formula; space group; functional; E_form [eV/atom]; experiment
ThN (thorium nitride); P-6m2, no. 187; r²SCAN; -1.30; ThN (Fm-3m): formation enthalpy = -93.5 kcal/mol, or -2.03 eV/atom (single crystal, 298 K)
BiAuHfTe4; P-3m1, no. 164; r²SCAN+rVV10; -0.43; -
YMn2Fe3; P6mm, no. 183; r²SCAN; 0.08; -
Ac2Cu2O5; P42/m, no. 84; r²SCAN+U; -2.39; -
InTiO3; C2/m, no. 12; r²SCAN+U; -2.62; -
Sn3O5; C2/c, no. 15; r²SCAN+rVV10; -1.81; -
trüstedtite (trinickel tetraselenide); -; r²SCAN; -0.37; -
ordered In0.25Al0.75N; P21, no. 4; r²SCAN; -1.21; -